Computed values

With LAK on r²SCAN geometries, we obtain for an O atom (neighbours Ga at 1.78 Å (which has 4 O), In at 2.07 Å (6 O), In at 2.36 Å (6 O); 2.98 Å from the defect) at an O vacancy holding two H (charge 0; as two H on metals; the missing O was bonded to 2 In and 1 Zn; nearest metals In at 2.0 Å, In at 2.4 Å, Zn at 3.2 Å, Ga at 3.3 Å and Ga at 3.6 Å) in amorphous InGaZnO4 (remark: such values missed their lab check; a learned potential made the glass) a ¹⁷O C_Q of 4.27 MHz and an EFG asymmetry parameter η of 0.83. With r²SCAN+rVV10, we obtain for AlMe3 adsorbed on Si(100)-(2×1), with one OH and one H on each dimer, and every OH on the same side of the row (coverage 0.85 per nm², intact) (remark: not checked against measurements; at best metastable, as a reacted form is lower in r2SCAN+rVV10) an E_ads (vs. ½ Al2Me6) of -0.74 eV. Calculations on Re_Hf in monoclinic HfO₂ in P2₁/c (M_tot = 1 μ_B at q = +2, M_tot = 2 μ_B at q = +1) with HISS (remark: such values missed their lab check) yield a FWHM at 0 K of the luminescence from electron capture by a centre of charge +2 of 0.57 eV. With ωB97M-V//ωB97X-D3(BJ), we obtain for the gas-phase dissociation MoCl2(OEt) → MoCl(OEt) + Cl (remark: not checked against measurements) a ΔE_diss(0 K) of 4.24 eV. With r²SCAN+rVV10, we obtain for polar orthorhombic (Pca21) Hf0.5Zr0.5O2 with Gd on 6.25% of the cation sites and compensating vacancies on 1.56% of the O sites ((111) film at -3% biaxial strain, one quasi-random Hf15Zr15Gd2O63 cell, single domain, axis 1 the long one and 3 along the polarization as counted from fluorite) (remark: not checked against measurements) an elastic modulus C44 of 86 GPa, an elastic modulus C55 of 82 GPa and an elastic modulus C66 of 123 GPa. With harmonic transition-state theory on optB88-vdW//rev-vdW-DF2, we obtain for the reaction P(CH3)2* → PCH3* + CH3* on Cu(111) (remark: the same calculation in rev-vdW-DF2 missed its lab check on barriers) a log10 of the forward rate constant in s⁻¹ at 200 °C of -1.1, a log10 of the forward rate constant in s⁻¹ at 300 °C of 1.3, a log10 of the forward rate constant in s⁻¹ at 400 °C of 3.0 and a log10 of the reverse rate coefficient in s⁻¹ per surface site at 300 °C, for unit coverages of the reacting species of 6.5. With r²SCAN+rVV10 on rev-vdW-DF2 geometries, we obtain for an ordered monolayer of the phosphonic acid C18H39O3P (R-PO(OH)2 → RPO3* + H2, R = octadecyl) on bare Mo(110) (4.09 molecules per nm², 2 per cell) (remark: not checked against measurements) an energy of reaction per attached molecule starting from the unfunctionalised substrate and the gas (negative if downhill) of -4.89 eV and a work function Φ of the uncoated substrate of 4.77 eV. Calculations on chlorine incorporated in place of oxygen in an amorphous Ga-Zn-O network (Ga-to-Zn ratio of 1 to 2) (on O site, pre-defect bond distances 1.92 Å to Ga and 1.96/1.99/2.09 Å to Zn) with DFT (r2SCAN) (remark: a learned potential made the glass; not checked against measurements; one site in one model; includes a lasting rearrangement of the glass; in a larger cell the conduction band may take its electrons) yield a (−/+) thermodynamic transition level below the conduction band edge of -0.70 eV. With HSE06-D3(BJ)//r²SCAN+rVV10, we obtain for (1-ethyl-1,4-cyclohexadiene)(ethylbenzene)ruthenium adsorbed on Cu₂O(100) with a bridging OH density of 5.6 nm⁻², as a model of the native oxide on Cu (lateral cell area: 1.43 nm²) (remark: not checked against measurements; crowded by its periodic images) a molecular E_ads, negative for exothermic adsorption of -1.35 eV. With harmonic transition-state theory on RPBE//rev-vdW-DF2, we obtain for the reaction Ti(CH3CH(CH3)O)4(NH2)* → Ti(CH3CH(CH3)O)4(NH)* + H* on N/Ti-terminated TiN(100) a log10 of the forward rate constant in s⁻¹ at 200 °C of -0.4, a log10 of the forward rate constant in s⁻¹ at 300 °C of 2.0, a log10 of the forward rate constant in s⁻¹ at 400 °C of 3.7 and a log10 of the reverse rate coefficient in s⁻¹ per surface site at 300 °C, for unit coverages of the reacting species of 7.2. Calculations on O2 adsorbed on Al-terminated RuAl(100) with RPBE//rev-vdW-DF2 (remark: the same calculation in rev-vdW-DF2 missed its lab check) yield an adsorption energy E_ads (negative = bound) of -2.89 eV and a formation energy relative to H₂O(g) and H₂(g) of 1.83 eV. Calculations on a nearest-neighbor V_Si–V_O pair in sinoite (Si₂N₂O) (Q = 0, S = 1, ~C1) with DD-PBE0 on HSE06 geometries (remark: the ground state is unsure) yield a total spin population on the N atoms of 1.93 electrons, a total spin population on the O atoms of 0.02 electrons and a total spin population on the Si atoms of 0.05 electrons. With DFT (r2SCAN), we obtain for C_O in β-Ga₂O₃ (on O bonded to 4 Ga at 2.01 Å on average, magnetization 1 μB per cell at charge -1 and 0 μB per cell at charge -2, not the lowest-energy form at charge -1) (remark: the host also self-traps holes; such energies were too low in their lab check) a vertical photoluminescence energy for hole capture at charge -2 of 1.56 eV. With r²SCAN ΔSCF on r²SCAN+rVV10 geometries, we obtain for a surface Al atom (bonded to 6 O; 0.7 Å below the adsorbate-free surface's top heavy atom) beside the adsorbed product of the step SiMe2(NMe2)2 → SiMe2(NMe2)* + NMe2* on bare α-Al2O3(0001) (coverage 0.73 per nm²) (remark: its lab check passed, but had no case like this; the product may have lower forms) a XPS chemical shift of Al 2p3/2 from the substrate component of 0.17 eV, an Al 2p3/2 initial-state shift vs. the substrate line of 0.06 eV and a relaxation contribution to the Al 2p3/2 chemical shift with respect to the substrate peak of 0.11 eV. Calculations on an interstitial N₂ molecule in a-InGaZnO of composition In:Ga:Zn = 1:3:2 (EF = E_CBM, with respect to N₂(g), site bordering a void, geometry at charge 0: N₂ molecule, both N atoms without metal bonds) with DFT (r2SCAN) (remark: a learned potential made the glass; not checked against measurements; without dispersion; one site in one model) yield a formation energy at charge 0 of 0.83 eV. With r²SCAN+rVV10//rev-vdW-DF2, we obtain for CHNH(ads) → CH(ads) + NH(ads) on mixed-terminated (Hf/N) HfN(100) (remark: the same calculation in rev-vdW-DF2 missed its lab check; the program warned about an electronic state; a much lower path may exist) a transition-state energy relative to the adsorbed reactant of 2.06 eV.